compound & system & theory & remark & result \\
\hline
amorphous In-Zn-O with In:Zn = 1:3 & Zn atom (bonded to 4 O; to 5 O without the defect; 3.69 Å from the defect) at interstitial H (charge -1; as H on metal; nearest metals Zn at 1.6 Å, Zn at 1.7 Å, In at 3.0 Å, Zn at 3.0 Å and In at 3.1 Å) & r²SCAN & such values missed their lab check; a learned potential made the glass; the structure isn't a minimum in HSE06; usually not the lowest form at this charge & ⁶⁷Zn C_Q 31.8 MHz; asymmetry parameter of the nuclear quadrupole interaction 0.48 \\
amorphous Ga-Zn-O with Ga:Zn = 1:5 & Zn atom (bonded to 4 O; 3.73 Å from the defect) at an O vacancy (charge 0; the missing O was bonded to 4 Zn; nearest metals Zn at 1.6 Å, Zn at 1.7 Å, Zn at 1.7 Å, Zn at 2.0 Å and Zn at 3.1 Å) & HSE06 on r2SCAN geometries & such values missed their lab check; a learned potential made the glass & ⁶⁷Zn C_Q 14.0 MHz \\